Computed values

Q: What does harmonic transition-state theory on RPBE//rev-vdW-DF2 give for CCCCC* dissociation into CCC* and C2* on Mo(321)?
A: The log10 of the forward rate constant in s⁻¹ (200 °C) is 7.4, the log10 of the forward rate constant in s⁻¹ (300 °C) is 8.5, the log10 of the forward rate constant in s⁻¹ (400 °C) is 9.2 and the log10 of the backward rate constant in s⁻¹ (300 °C, per site at unit coverages) is 2.7.

Task: estimate the RPBE//r²SCAN+rVV10 result for the etch step *Ti + *Cl → TiCl(g) (the Ti is an adatom, and takes Cl from the terrace) on Ti(0001) with a terrace Cl density of 0.8 per nm² (1.19 nm² supercell) (remark: not checked against measurements; its electronic state is in doubt; r2SCAN+rVV10's magnetism here may be an artefact; the open-shell product is less sure; the saddle may be that of another motion).
Answer: overall barrier (largest rise from any state to a later one, desorption included) 3.98 eV

Q: What does DFT (r2SCAN) give for wurtzite GaN with Zn on 8.33% of the cation sites and Si on 8.33% of the cation sites ((0001) film at +2% biaxial strain, one quasi-random Ga40Zn4Si4N48 cell, single domain) (remark: not checked against measurements)?
A: The elastic constant C11 is 319 GPa, the elastic constant C12 is 101 GPa, the elastic constant C13 is 89 GPa, the elastic constant C33 is 350 GPa and the elastic constant C44 is 98 GPa.

Task: estimate the ωB97M-V//ωB97X-D3(BJ) result for the gas-phase ligand exchange MoH2Cp2 + Zn(C2H5)2 → MoH(C2H5)Cp2 + ZnH(C2H5).
Answer: Eckart tunneling factor at the highest transition state (100 °C) 1, Eckart tunneling factor at the highest transition state (200 °C) 1, Eckart tunneling factor at the highest transition state (300 °C) 1 and Eckart tunneling factor at the highest transition state (400 °C) 1

Q: What does scalar-relativistic r²SCAN give for the Tc + Pt system (two neutral atoms in free space) (lowest electronic state identified)?
A: The energy of the next electron configuration found above the lowest (0.9 Å apart) is 0.18 eV, the energy of the next electron configuration found above the lowest (1 Å apart) is 0.24 eV, the energy of the next electron configuration found above the lowest (1.1 Å apart) is 0.02 eV, the energy of the next electron configuration found above the lowest (1.2 Å apart) is 0.09 eV, the energy of the next electron configuration found above the lowest (1.3 Å apart) is 0.40 eV and the energy of the next electron configuration found above the lowest (1.4 Å apart) is 0.62 eV.

Task: estimate the DFT (r2SCAN) result for an O atom (bonded to 1 In, 1 Ga and 1 Zn; 2.61 Å from the defect) at interstitial H (charge -1; as a hydroxyl; nearest metals Zn at 2.2 Å, In at 2.6 Å, Ga at 2.6 Å, In at 2.7 Å and In at 2.8 Å) in amorphous phase of InGaZnO4 (3 K/ps quench) (remark: not checked against measurements; a learned potential made the glass; metals trap two of the electrons, and in HSE06 such forms are almost never as stable as charge +1; includes a lasting rearrangement of the glass; without the cell's charged background, about 0.2 eV higher per unit of positive charge; with the core hole its sign may differ).
Answer: initial-state O 1s binding-energy shift (relative to its element's mean in the defect-free film) -0.32 eV and initial-state O 1s binding-energy shift (relative to the same atom without the defect) 0.08 eV

Task: estimate the optB86b-vdW on r²SCAN geometries result for an Ag_Ti center in Ti2CN (space group I41/amd) (ordered alloy) (remark: not checked against measurements).
Answer: solution energy (against bulk Ag and bulk Ti) 7.30 eV

Q: What does transition-state theory on r²SCAN+rVV10 give for one Ar atom in glassy HfO2 (closest guest–host pair Ar···O at 2.46 Å, in one cell's bottleneck, bounded by a ring of 5 Hf plus 5 O and centred 1.43 Å from the nearest atom of the glass without the guest) (remark: not checked against measurements; a learned potential made the glass; bonds of the glass change; uncertain by an order of magnitude or more; a real film may be far more permeable)?
A: The log10 of the permeability in mol/(m s Pa) (that cell's, dilute gas, 25 °C) is -102.2, the log10 of the permeability in mol/(m s Pa) (that cell's, dilute gas, 200 °C) is -69.7 and the log10 of the permeability in mol/(m s Pa) (that cell's, dilute gas, 400 °C) is -53.3.

Q: What does r²SCAN + defect scattering theory give for interstitial Al in PdAl (space group P213) (remark: not checked against measurements; may not be converged with the cell's size; another form has nearly the same energy)?
A: The residual resistivity in the dilute limit is 16.5 μΩ cm per at.%.

Task: estimate the binary-encounter-Bethe (BEB) theory on Hartree-Fock orbitals with an ωB97M-V threshold result for gaseous HfCl(NH3) (name: amminechlorohafnium) (remark: not checked against measurements; its ionization threshold is unsure; Hartree-Fock's electronic state may differ from DFT's).
Answer: total electron-impact ionization cross section at 8 eV 1.26 Å², total electron-impact ionization cross section at 10 eV 2.68 Å², total electron-impact ionization cross section at 12 eV 3.84 Å², total electron-impact ionization cross section at 15 eV 5.86 Å², total electron-impact ionization cross section at 20 eV 8.37 Å² and total electron-impact ionization cross section at 30 eV 11.2 Å²

Q: What does r²SCAN+rVV10 give for a surface W atom (bonded to H and 10 W, and to C of the adsorbate; level with the adsorbate-free surface's top heavy atom) beside intact adsorbed pyridine on bare W(110) (coverage 0.88 per nm²)?
A: The bond length W-H is 2.22 Å, the shortest bond length W-W is 2.68 Å, the longest bond length W-W is 3.18 Å and the bond length W-C (to the adsorbate) is 2.42 Å.

Q: What does dielectric-dependent range-separated hybrid r²SCAN give for F on S's site beside a vacancy of S across the layer in free-standing monolayer 2H-MoS2?
A: The most stable charge with Fermi level in mid gap is 0.00 e, the highest stable charge is 1 e and the lowest stable charge is -1 e.